Simulation summary

β-SiC, substitutional Co impurity at the Si site, 3C polytype, charge 0, spin 1/2, about Cs symmetry, nucleus: C with 3 Si at 1.87 to 1.90 Å and 1 Co at 1.93 Å, 1.93 Å from the atom with the most spin, mean of 2 alike by r2SCAN on HSE06 geometries (remark: in a test radical the isotropic part was over 25% off the all-electron value) -> isotropic ¹³C hyperfine coupling a -12.9 MHz, axial ¹³C hyperfine coupling b (A∥ = a + 2b) -4.99 MHz